DFT results

hybrid DFT (HSE06) predicts that Na_{Al} in α-Al2O3 (space group R-3c) (charge 0, spin 1, about C1 symmetry, nucleus: Na with 6 O at 2.04 to 2.24 Å, part of the defect, 2.1 Å from the atom with the most spin) (remark: the isotropic part lacks core polarization) has a principal ²³Na hyperfine value (smallest in size) of 0.55 MHz, a principal ²³Na hyperfine value (middle in size) of 9.41 MHz and a principal ²³Na hyperfine value (largest in size) of 12.6 MHz.